DFT results

crystal & symmetry & method & result \\
\hline
monoclinic C$_{10}$H$_{11}$F$_4$N$_3$O$_6$ & C2 & r2SCAN+rVV10 shifted to the HSE06 gap & refractive index at long wavelengths 1.60; electronic permittivity 2.57; refractive index at 589 nm 1.62; birefringence at long wavelengths 0.075; birefringence at 589 nm 0.080; Abbe number 50 \\
orthorhombic Ca$_4$Cu$_5$O$_{10}$ & Cmme & r2SCAN shifted to the HSE06 gap & refractive index at long wavelengths 2.33; electronic permittivity 5.44; refractive index at 589 nm 2.43; birefringence at long wavelengths 0.835; birefringence at 589 nm 1.005; onset of direct absorption at 1 per μm 1.89 eV \\
triclinic CoFeV$_4$O$_{12}$ & P1 & r2SCAN+U shifted to the HSE06 gap & refractive index at long wavelengths 2.22; electronic permittivity 4.92; refractive index at 589 nm 2.22; birefringence at long wavelengths 0.166; birefringence at 589 nm 0.188; onset of direct absorption at 1 per μm 1.86 eV \\
orthorhombic lithium ozonide (LiO$_3$) & Imm2 & r2SCAN shifted to the HSE06 gap & refractive index at long wavelengths 1.83; electronic permittivity 3.33; refractive index at 589 nm 1.94; birefringence at long wavelengths 0.544; birefringence at 589 nm 0.641; Abbe number 7.2 \\
(NH4)2MoF6 & P-3m1 & r2SCAN+U+rVV10 shifted to the HSE06 gap & refractive index at long wavelengths 1.57; electronic permittivity 2.48; refractive index at 589 nm 1.59; birefringence at long wavelengths 0.005; birefringence at 589 nm 0.011; onset of direct absorption at 1 per μm 5.39 eV \\
trigonal Ba$_2$CaSe$_3$ & P$\bar{3}$m1 & r2SCAN+rVV10 shifted to the HSE06 gap & refractive index at long wavelengths 2.22; electronic permittivity 4.93; refractive index at 589 nm 2.35; birefringence at long wavelengths 0.011; birefringence at 589 nm 0.017; Abbe number 12 \\
trigonal CsNaSiF$_6$ & P312 & r2SCAN shifted to the HSE06 gap & refractive index at long wavelengths 1.34; electronic permittivity 1.81; refractive index at 589 nm 1.35; birefringence at long wavelengths 0.000; birefringence at 589 nm 0.001; Abbe number 110 \\
monoclinic SrBe$_2$H$_6$ & C2/m & r2SCAN shifted to the HSE06 gap & refractive index at long wavelengths 1.85; electronic permittivity 3.44; refractive index at 589 nm 1.90; birefringence at long wavelengths 0.076; birefringence at 589 nm 0.084; Abbe number 28 \\
triclinic CaZn$_2$(AsO$_4$)$_2$ & P$\bar{1}$ & r2SCAN shifted to the HSE06 gap & refractive index at long wavelengths 1.72; electronic permittivity 2.96; refractive index at 589 nm 1.74; birefringence at long wavelengths 0.048; birefringence at 589 nm 0.049; Abbe number 48 \\
triclinic C$_{13}$H$_8$AgF$_3$N$_2$O$_3$S$_2$ & P$\bar{1}$ & r2SCAN+rVV10 shifted to the HSE06 gap & refractive index at long wavelengths 1.83; electronic permittivity 3.36; refractive index at 589 nm 1.90; birefringence at long wavelengths 0.466; birefringence at 589 nm 0.566; Abbe number 15 \\
hexagonal ordered ZnW$_{0.5}$Mo$_{0.5}$N$_2$ & P$\bar{6}$m2 & r2SCAN shifted to the HSE06 gap & refractive index at long wavelengths 3.39; electronic permittivity 11.5; refractive index at 589 nm 3.81; birefringence at long wavelengths 0.586; birefringence at 589 nm 0.895; onset of direct absorption at 1 per μm 2.31 eV \\
monoclinic Fr$_2$AmCl$_8$ & C2/m & r2SCAN+rVV10 shifted to the HSE06 gap & refractive index at long wavelengths 1.82; electronic permittivity 3.30; refractive index at 589 nm 2.01; birefringence at long wavelengths 0.177; birefringence at 589 nm 0.435; onset of direct absorption at 1 per μm 2.12 eV \\
CuFeCl5 & P-1 & r2SCAN+U+rVV10 shifted to the HSE06 gap & refractive index at long wavelengths 2.03; electronic permittivity 4.13; refractive index at 589 nm 2.21; birefringence at long wavelengths 0.313; birefringence at 589 nm 0.513; onset of direct absorption at 1 per μm 2.56 eV \\
GaI$_4$K$_2$Rb & P2/m & r2SCAN+rVV10 shifted to the HSE06 gap & refractive index at long wavelengths 1.90; electronic permittivity 3.60; refractive index at 589 nm 1.97; birefringence at long wavelengths 0.013; birefringence at 589 nm 0.018; Abbe number 17 \\
K3Tm2ScSe6 & C2/m & r2SCAN+rVV10 shifted to the HSE06 gap & refractive index at long wavelengths 2.31; electronic permittivity 5.34; refractive index at 589 nm 2.46; birefringence at long wavelengths 0.135; birefringence at 589 nm 0.194; Abbe number 10 \\
tetragonal Cs$_2$ScBr$_5$ & I4mm & r2SCAN+rVV10 shifted to the HSE06 gap & refractive index at long wavelengths 1.73; electronic permittivity 3.00; refractive index at 589 nm 1.77; birefringence at long wavelengths 0.017; birefringence at 589 nm 0.019; Abbe number 28 \\